We ran DFT-PBEsol on the V_{S}× defect (next to 1 Hg and 3 Zn) in monoclinic Hg₂ZnSTe₂ in Cm, No. 8 (36-atom simulation cell) and found that its average nearest-neighbor outward relaxation at the defect site is 0.140 Å and its maximum displacement of a host atom from its unrelaxed position is 1.655 Å.
When the V_{Al}× defect (next to 4 Al and 12 Mn) in trigonal HfMn₈Al₃ in P3m1, No. 156 (36-atom simulation cell) is calculated with DFT-r2SCAN (remark: doubtful), the average nearest-neighbor outward relaxation at the defect site is 0.037 Å and the maximum displacement of a host atom from its unrelaxed position is 0.069 Å.